Computed values

formula & symmetry & case & method & remark & result \\
\hline
V_O–S complex near the a-SiO2/a-InGaZnO4 interface & - & depth in a-InGaZnO4 = 0.8 Å, relative to interface 1 & HSE06 hybrid DFT & one site in one model; this method missed its lab check & isotropic S-33 hyperfine coupling of the atom with the most spin (charge state +3) 15.5 MHz \\
amorphous GeS2 network & - & one Ar atom, static geometry at the minimum-energy site of one simulation cell, centre 3.01 Å from the closest atom of the guest-free glass, closest contact Ar···S = 3.46 Å & r2SCAN+rVV10 & a learned potential made the glass & harmonic wavenumber of the guest with the glass held still (highest mode) 100 cm-1; harmonic wavenumber of the guest with the glass held still (2nd highest mode) 60 cm-1; harmonic wavenumber of the guest with the glass held still (3rd highest mode) 50 cm-1 \\
isolated Pd⁰–In⁰ atom pair & - & lowest-energy state found, with respect to the isolated atoms & scalar-relativistic MP2 & not checked against measurements & interaction energy (1.5 Å apart) 26.87 eV; interaction energy (1.6 Å apart) 15.98 eV; interaction energy (1.8 Å apart) 4.434 eV; interaction energy (2 Å apart) -0.191 eV; interaction energy (2.2 Å apart) -1.830 eV \\
rutile cell of 12 TiO2 formula units with 2 Ti replaced with Gd and 1 O atom removed & - & energetically most favorable arrangement found, no external stress, P1 space group, axes of the rutile parent cell with a ≤ b, single-domain fixed-cell response at 0 K & DFT (PBEsol) & the same calculation in r2SCAN+rVV10 missed its lab check; the rutile cell is partly reconstructed; the rutile cell can't hold a distortion that may lower it; the cell is polar, so this may be a frozen ferroelectric's response; undoped rutile TiO2 comes out much too soft & lowest principal static permittivity 18.9; middle principal static permittivity 48.8; highest principal static permittivity 69.6 \\
dissociation of adsorbed CH2N into CH2* and N* on Si-terminated C54 TiSi2(111) & - & - & harmonic transition-state theory on r2SCAN+rVV10//rev-vdW-DF2 & the same calculation in rev-vdW-DF2 missed its lab check on barriers & log10 of the forward rate constant in s⁻¹ (200 °C) 4.1; log10 of the forward rate constant in s⁻¹ (300 °C) 5.7; log10 of the forward rate constant in s⁻¹ (400 °C) 6.8; log10 of the backward rate constant in s⁻¹ (300 °C, per site at unit coverages) -1.5 \\
the gas-phase dissociative electron attachment e⁻ + SeH(SH) → SeH⁻ + SH & - & - & CCSD(T)//ωB97X-D3(BJ) & not checked against measurements & thermochemical threshold energy at 0 K 0.17 eV \\
Ce-substituted Pca2₁ Hf0.5Zr0.5O2, 12.5% of cation sites & - & coherently strained (001) film, 0% biaxial, disorder represented by one Hf14Zr14Ce4O64 quasirandom cell, single ferroelectric domain, 1-axis long, 3-axis parallel to the fluorite-referenced polarization & DFT (PBEsol) & not checked against measurements & elastic constant C11 349 GPa; elastic constant C22 374 GPa; elastic constant C33 369 GPa; elastic constant C23 135 GPa; elastic constant C13 120 GPa; elastic constant C12 145 GPa \\
*BH2F → *BHF + *H over Ru(0001) & - & - & harmonic transition-state theory on optB88-vdW//rev-vdW-DF2 & the same calculation in rev-vdW-DF2 missed its lab check on barriers; a reactant or product has no intact minimum & log10 of the reaction probability per collision from the gas (300 °C) 0.0 \\
chlorine diffusing along a symmetric Σ3 (111)[1-10] tilt grain boundary in BCC tungsten & - & - & r2SCAN meta-GGA & this method missed its lab check & segregation energy from its most stable site in bulk W (negative if bound) -2.49 eV \\
Ta/N co-substituted polar orthorhombic HfO2, Ta at 6.25% of the cation sublattice and N at 3.12% of the anion sublattice & - & unstressed, disorder represented by a single Hf30Ta2O62N2 quasirandom cell & r2SCAN meta-GGA & - & mean static permittivity (at fixed strain) 22.6; static permittivity along the long axis a (at fixed strain) 19.7; static permittivity along b (at fixed strain) 24.5; static permittivity along the polar axis c (at fixed strain) 23.7 \\
niobium arsenide (NbAs) & I41md & unsupported nanowire of diameter 1.02 nm with its axis along [100], made, periodic Nb8As8 cell of 16 atoms, current parallel to the wire, at 300 K & PBEsol on rescaled r2SCAN geometries & not checked against measurements; partly reconstructed from the ideal cut; very sensitive to the Fermi level & ballistic conductance (Fermi level shifted by -0.2 eV) 4.25 G₀; ballistic conductance (Fermi level shifted by -0.1 eV) 3.22 G₀; ballistic conductance (Fermi level shifted by +0.1 eV) 2.45 G₀; ballistic conductance (Fermi level shifted by +0.2 eV) 3.17 G₀ \\
amorphous SiO2 of low density & - & one CO molecule, at one cell's bottleneck, in a ring of 8 Si and 8 O atoms, centred 2.4 Å from the nearest atom of the undisturbed glass, closest contact C to O 2.61 Å & PBE0-D3(BJ) on r2SCAN+rVV10 geometries & not checked against measurements; the glass is a bond-switching model & barrier to permeation (highest point of the easiest path through the glass, relative to the free gas) 0.46 eV; barrier to diffusion (highest point of the easiest path through the glass, relative to the lowest site) 0.73 eV \\
first transition state for Ge–O bond cleavage in Ge(OH)3-OGe(OH)3 (GeO2 cluster model) by HF in water & - & 3 further explicit waters, etchant at 1 mol/L, associative path; at this point: Ge-F forms & ωB97M-V/SMD//B3LYP-D4 & - & Ge-O Wiberg bond order (bond to the leaving group) 0.72; intrinsic atomic orbital charge on the central Ge 1.76 e; intrinsic atomic orbital charge on the leaving O -0.93 e; Ge-F Wiberg bond order (forming bond) 0.16 \\
the gas-phase ion-pair formation e⁻ + ScF → Sc⁺ + F⁻ + e⁻ & - & - & r2SCAN-D4//ωB97X-D3(BJ) & not checked against measurements; an electronic state is unsure & thermochemical threshold energy at 0 K 9.37 eV \\
loss of one H atom from adsorbed BH3 to the Mo(110) surface, leaving BH2* and H*, at an oxygen precoverage of 8.0 atoms per nm² & - & supercell area of 1.12 nm² & harmonic transition-state theory on r2SCAN+rVV10//rev-vdW-DF2 & the same calculation in rev-vdW-DF2 missed its lab check on clean surfaces' barriers; the layer rearranges into a higher form than its reference, and a lower one may exist & log10 of the forward rate constant in s⁻¹ (200 °C) 11.1; log10 of the forward rate constant in s⁻¹ (300 °C) 11.5; log10 of the forward rate constant in s⁻¹ (400 °C) 11.8 \\
phosphorus substituted for silicon at the (103)[010] symmetrical tilt grain boundary in C11b-structured WSi2 & - & area per solute atom of 1.00 nm² & DFT (PBEsol) & not checked against measurements & Rice-Wang change in the work of separation per solute atom (negative if embrittling) (solute at its most stable site on either fracture surface) -0.82 eV \\